When Bi3 Br2 O4 (space group Cmmm) is calculated with HSE06, the calculated Eg^dir is 1.28 eV.

When Ra1 Te4 Tl2 (space group P4/nbm) is calculated with r2SCAN, the calculated Eg^dir is 0.16 eV.

When C2 O6 Sr1 Zn1 (space group I-42d) is calculated with HSE06, the calculated Eg^dir is 6.26 eV.

When Cl8 Mo1 Nb1 (space group C2) is calculated with r²SCAN+rVV10, the calculated Eg^dir is 0.49 eV.